First-principles data

## hydroxylated monoclinic ZrO2 (-111) facet with 4.5 μ-OH groups per nm², S atom (in C6H5S; bonded to C, and to Zr of the surface; accepting an H bond from O) of reacted PhSH (split into C6H5S (on Zr) and H (on O)), coverage 0.75 per nm²
r²SCAN ΔSCF on r²SCAN+rVV10 geometries results
remark: its lab check passed, but had no case like this; other products may be lower
S 2p3/2 XPS binding energy referred to the vacuum level of the surface before adsorption and calibrated to a single measured peak: 166.08 eV

## clean (111) surface of iridium, S atom (in F3S; bonded to 3 F, and to Ir of the surface) of reacted SF6 (split into F3S (on Ir) and 3 × F (on Ir)), coverage 0.98 per nm²
RPBE ΔSCF on r²SCAN+rVV10 geometries results
remark: its lab check passed, but had no case like this; other products may be lower
binding energy Eb of the sulfur 2p3/2 level with respect to the Fermi energy after calibration to one experimental line: 167.86 eV